{"formula": "an O vacancy holding one H in amorphous In-Sn oxide (In:Sn = 9:1)", "case": "mean over sites, Fermi level at the conduction band minimum, against ½O2 and ½H2", "xc": "DD-PBE0", "remark": "a learned potential made the glass; not checked against measurements; some of its traps are shallow in r2SCAN, and may ionise in a larger cell; at some sites another trap is over 1 eV lower", "energy required to form the defect in charge state -1 [eV]": 5.27}
{"formula": "Ta(110) with 3.3 Cl/nm² on the terrace", "case": "etch step *TaCl2 + *Cl → TaCl3(g) (the Ta is an adatom, and takes Cl from the terrace), 1.23 nm² surface cell", "xc": "r2SCAN+rVV10", "remark": "other bonds change too", "r(Ta-Cl) at the TS, bond formed [Å]": 2.85, "Ta–Cl separation at the saddle point (shortest of 3 bonds broken in the reaction) [Å]": 2.57, "Ta–Cl separation at the saddle point (longest of 3 bonds broken in the reaction) [Å]": 3.27, "lower limit of the imaginary vibrational frequency at the transition state [cm⁻¹]": 67}